Computed values

PBE+D3(BJ) run on 6H-CdI2 in P-3m1, (0001) in-plane biaxial strain of +1.5% finished: energy relative to the unstrained cell = 2.447 meV/atom, mean in-plane stress, positive in tension = 0.728 GPa